With r²SCAN+SOC, we obtain for holes in LaNb7O19 in P321 a (PF/τ)_max (300 K) of 5.1 ×10¹⁰ W/(m K² s), a (PF/τ)_max (600 K) of 7.8 ×10¹⁰ W/(m K² s) and a (PF/τ)_max (900 K) of 11 ×10¹⁰ W/(m K² s).
With r²SCAN+SOC, we obtain for holes in BaRh$_{2}$Si$_{9}$ in C2/c, no. 15 (remark: The undoped crystal's own electrons and holes change the coefficient by 10 μV/K or more up to 10¹⁹ per cm³ at 300 K, up to 10²⁰ at 600 K and up to 10²⁰ at 900 K, and the second set's often at heavier doping and lower temperature too. Those values hang on the gap, and on giving electrons and holes the same relaxation time. HSE06 gives these bands a gap of 0.33 eV) a (PF/τ)_max (900 K) of 57 ×10¹⁰ W/(m K² s).
Calculations on electrons in As2SO6 in P21212 with r²SCAN+SOC yield a (PF/τ)_max (300 K) of 14 ×10¹⁰ W/(m K² s).
Calculations on electrons as charge carriers in Sr$_{4}$Bi$_{2}$S in Cmce, no. 64 with HSE06+SOC yield a (PF/τ)_max (300 K) of 1.7 ×10¹⁰ W/(m K² s), a (PF/τ)_max (600 K) of 6.2 ×10¹⁰ W/(m K² s) and a (PF/τ)_max (900 K) of 13 ×10¹⁰ W/(m K² s).
Calculations on electrons as charge carriers in CdGa$_{4}$Sb$_{4}$S in R3m, no. 160 with r²SCAN+SOC (remark: The undoped crystal's own electrons and holes change the coefficient by 10 μV/K or more up to 10¹⁸ per cm³ at 600 K and up to 10¹⁹ at 900 K, and the second set's often at heavier doping and lower temperature too. Those values hang on the gap, and on giving electrons and holes the same relaxation time. r2SCAN usually makes a gap too narrow. HSE06 gives these bands a gap of 0.55 eV) yield a (PF/τ)_max (300 K) of 5.6 ×10¹⁰ W/(m K² s).
With r²SCAN+SOC, we obtain for holes in orpiment (As$_{2}$S$_{3}$) a (PF/τ)_max (900 K) of 28 ×10¹⁰ W/(m K² s).
Calculations on holes in K(HF)(H$_{2}$PO$_{4}$) in P2$_{1}$/c, no. 14 with HSE06+SOC (remark: The holes are so heavy that they may hop rather than move in bands, which the calculation assumes) yield a (PF/τ)_max (300 K) of 7.4 ×10¹⁰ W/(m K² s).
With HSE06+SOC, we obtain for holes in AgCu$_{2}$SbS$_{4}$ in I$\bar{4}$2m, no. 121 a (PF/τ)_max (300 K) of 13 ×10¹⁰ W/(m K² s), a (PF/τ)_max (600 K) of 40 ×10¹⁰ W/(m K² s) and a (PF/τ)_max (900 K) of 69 ×10¹⁰ W/(m K² s).
With HSE06, we obtain for electrons as charge carriers in PrZn$_{3}$P$_{3}$ in P6$_{3}$/mmc, no. 194 a max. power factor/τ (Seebeck magnitude ≥ 100 μV/K, T = 300 K) of 13 ×10¹⁰ W/(m K² s).
Calculations on holes in BaSr$_{2}$Bi$_{2}$ in P$\bar{3}$m1, no. 164 with r²SCAN+SOC (remark: The undoped crystal's own electrons and holes change the coefficient by 10 μV/K or more up to 10¹⁸ per cm³ at 900 K, and the second set's often at heavier doping and lower temperature too. Those values hang on the gap, and on giving electrons and holes the same relaxation time. r2SCAN usually makes a gap too narrow. HSE06 gives these bands a gap of 1.01 eV) yield a (PF/τ)_max (300 K) of 7.6 ×10¹⁰ W/(m K² s).
Calculations on electrons in Bi2Te3-type In2Te3 in R-3m with HSE06+SOC yield a (PF/τ)_max (600 K) of 1.3 ×10¹⁰ W/(m K² s).
With r²SCAN+SOC, we obtain for holes in Bi2W2O9 in Pbcn a (PF/τ)_max (600 K) of 19 ×10¹⁰ W/(m K² s) and a (PF/τ)_max (900 K) of 23 ×10¹⁰ W/(m K² s).
With r²SCAN+SOC, we obtain for electrons as charge carriers in Sc$_{2}$TiRh$_{5}$B$_{2}$ in P4/mbm, no. 127 (remark: The undoped crystal's own electrons and holes change the coefficient by 10 μV/K or more up to 10²¹ per cm³ at 300 K, up to 10²¹ at 600 K and up to 10²¹ at 900 K, and the second set's often at heavier doping and lower temperature too. Those values hang on the overlap, and on giving electrons and holes the same relaxation time. r2SCAN can close a real gap) a (PF/τ)_max (900 K) of 3.7 ×10¹⁰ W/(m K² s).
Calculations on holes in CsHSi$_{2}$O$_{5}$ in Pnma, no. 62 with r²SCAN+SOC (remark: The holes are so heavy that they may hop rather than move in bands, which the calculation assumes) yield a (PF/τ)_max (600 K) of 8.7 ×10¹⁰ W/(m K² s) and a (PF/τ)_max (900 K) of 8.6 ×10¹⁰ W/(m K² s).
Calculations on holes in LuAlO3 in Imma with HSE06+SOC yield a (PF/τ)_max (300 K) of 11 ×10¹⁰ W/(m K² s), a (PF/τ)_max (600 K) of 30 ×10¹⁰ W/(m K² s) and a (PF/τ)_max (900 K) of 46 ×10¹⁰ W/(m K² s).
With HSE06+SOC, we obtain for holes in Ge(SeO$_{3}$)$_{2}$ in P2$_{1}$/c, no. 14 (remark: The holes are so heavy that they may hop rather than move in bands, which the calculation assumes) a (PF/τ)_max (300 K) of 13 ×10¹⁰ W/(m K² s), a (PF/τ)_max (600 K) of 15 ×10¹⁰ W/(m K² s) and a (PF/τ)_max (900 K) of 14 ×10¹⁰ W/(m K² s).
With HSE06+SOC, we obtain for holes in BiAsSe$_{3}$ in P2$_{1}$/m, no. 11 a (PF/τ)_max (300 K) of 8.8 ×10¹⁰ W/(m K² s), a (PF/τ)_max (600 K) of 23 ×10¹⁰ W/(m K² s) and a (PF/τ)_max (900 K) of 36 ×10¹⁰ W/(m K² s).
Calculations on electrons as charge carriers in SrCaMgAsP in Cmc2$_{1}$, no. 36 with HSE06+SOC yield a max. power factor/τ (Seebeck magnitude ≥ 100 μV/K, T = 300 K) of 3.8 ×10¹⁰ W/(m K² s).
With r²SCAN+SOC, we obtain for holes in BiSb3Te6 in Cm (remark: The undoped crystal's own electrons and holes change the coefficient by 10 μV/K or more up to 10¹⁸ per cm³ at 300 K, up to 10¹⁹ at 600 K and up to 10²⁰ at 900 K, and the second set's often at heavier doping and lower temperature too. Those values hang on the gap, and on giving electrons and holes the same relaxation time. r2SCAN usually makes a gap too narrow. HSE06 gives these bands a gap of 0.12 eV) a (PF/τ)_max (900 K) of 55 ×10¹⁰ W/(m K² s).
With HSE06+SOC, we obtain for electrons as charge carriers in W$_{3}$MoS$_{8}$ in P$\bar{6}$m2, no. 187 a max. power factor/τ (Seebeck magnitude ≥ 100 μV/K, T = 300 K) of 4.6 ×10¹⁰ W/(m K² s).
Calculations on electrons in Hg5Te4Se in R3m with r²SCAN+SOC (remark: The undoped crystal's own electrons and holes change the coefficient by 10 μV/K or more up to 10¹⁹ per cm³ at 300 K, up to 10¹⁹ at 600 K and up to 10²⁰ at 900 K, and the second set's often at heavier doping and lower temperature too. Those values hang on the overlap, and on giving electrons and holes the same relaxation time. r2SCAN can close a real gap. HSE06 gives these bands no gap) yield a (PF/τ)_max (300 K) of 2.9 ×10¹⁰ W/(m K² s), a (PF/τ)_max (600 K) of 4.6 ×10¹⁰ W/(m K² s) and a (PF/τ)_max (900 K) of 8.6 ×10¹⁰ W/(m K² s).
Calculations on holes in Ba(BrO$_{3}$)$_{2}$·H$_{2}$O in C2/c, no. 15 with HSE06+SOC (remark: The holes are so heavy that they may hop rather than move in bands, which the calculation assumes) yield a (PF/τ)_max (300 K) of 12 ×10¹⁰ W/(m K² s), a (PF/τ)_max (600 K) of 12 ×10¹⁰ W/(m K² s) and a (PF/τ)_max (900 K) of 11 ×10¹⁰ W/(m K² s).
With HSE06+SOC, we obtain for electrons as charge carriers in InGa$_{5}$As$_{4}$ in R3m, no. 160 a (PF/τ)_max (600 K) of 0.34 ×10¹⁰ W/(m K² s).
With r²SCAN+SOC, we obtain for electrons as charge carriers in WMo$_{2}$Te$_{2}$Se$_{4}$ in P3m1, no. 156 (remark: The undoped crystal's own electrons and holes change the coefficient by 10 μV/K or more up to 10¹⁸ per cm³ at 600 K and up to 10¹⁹ at 900 K, and the second set's often at heavier doping and lower temperature too. Those values hang on the gap, and on giving electrons and holes the same relaxation time. r2SCAN usually makes a gap too narrow. HSE06 gives these bands a gap of 0.69 eV) a (PF/τ)_max (300 K) of 8.8 ×10¹⁰ W/(m K² s), a (PF/τ)_max (600 K) of 19 ×10¹⁰ W/(m K² s) and a (PF/τ)_max (900 K) of 28 ×10¹⁰ W/(m K² s).